Simulation summary

Calculations on Fm-3m Al(110) on Ia-3 In2O3(110), fit 2 with r2SCAN+rVV10 with HSE06 band edges (remark: this method failed a lab check: a barrier's change between two metals on one substrate) yield an electron barrier of -0.521 eV and a hole barrier of 3.12 eV.

Calculations on a Ti(0001) [P63/mmc]/Ba5Ta4O15(0001) [P-3m1] junction with r2SCAN+rVV10 yield a shortest distance across of 1.96 Å and an interface dipole of 2.88 eV.

Calculations on a PdTe2(0001) [P-3m1]/MoTe2(0001) [P63/mmc] junction with r2SCAN+rVV10 yield a shortest distance across of 3.66 Å and an interface dipole of 0.320 eV.

With r2SCAN+rVV10, we obtain for P-3m1 La2O3(0001) on R-3m KHoS2(0001) a work of separation of 0.335 J/m², a shortest distance across of 2.88 Å and an interface dipole of 1.13 eV.

Calculations on a VRh3(110) [Pm-3m]/ZrO2(100) [P42/nmc] junction, coincidence cell 2 with r2SCAN+rVV10 (remark: this method failed a lab check: work of separation) yield a work of separation of 2.77 J/m².

With r2SCAN+rVV10 with HSE06 band edges, we obtain for CeO2(111) [Fm-3m]/Li2S(111) [Fm-3m] a valence offset (film less substrate) of -0.874 eV and a conduction offset (film less substrate) of -1.72 eV.

Calculations on Pt2InSn intermetallic (P-6m2) with DFT-r2SCAN yield a density of 12.77 g/cm³, an energy above competing phases of 1 meV/atom, a cohesive energy of 4.88 eV/atom and a states at Fermi level of 0.34 per eV per atom.

Calculations on a KLaO2(10-14) [R-3m]/Zn2V2O7(021) [C2/m] junction with r2SCAN+rVV10 yield a work of separation of 0.650 J/m², a shortest distance across of 1.87 Å and an interface dipole of -1.85 eV.

With r2SCAN+rVV10, we obtain for a KI(100) [Fm-3m]/KAgO(211) [I4/mmm] junction a work of separation of 0.193 J/m², a shortest distance across of 2.53 Å and an interface dipole of 0.786 eV.

With HSE06 + spin-orbit coupling, we obtain for GaP/GaP0.875Sb0.125 on GaP(110) an electron barrier from the first layer into the second of -0.175 eV, a hole barrier from the first layer into the second of -0.472 eV, a theoretical first layer's gap of 2.22 eV and a theoretical second layer's gap of 1.57 eV.

With r2SCAN+rVV10, we obtain for a TiAl(110) [P4/mmm]/SrTiO3(100) [Pm-3m] junction (remark: this method failed a lab check: work of separation) a work of separation of 2.44 J/m².

Calculations on In4GaN5 (P21) with DFT-r2SCAN yield a bulk modulus of 150 GPa.